r²SCAN gives strontium substituting for calcium (7-fold site) in calcium digermanide (P-3m1, No. 164) (1 in 12) a substitution energy E_sub of 0.0 eV.

GAM gives gallium substituting for zinc in Y-Sc-Pd-Zn compound YSc₂Pd₄Zn (R-3m, No. 166) (1 in 4) a substitution energy E_sub of -0.6 eV.

HSE06 predicts that Co substituting for Ni in Y2NiAl4Si2 (C2/m) (1 in 4) has a substitution energy E_sub of 0.3 eV.

PBEsol gives arsenic substituting for chromium in rock-salt chromium nitride (Fm-3m, No. 225) (1 in 16) (remark: not the ground state) a substitution energy E_sub of 3.0 eV.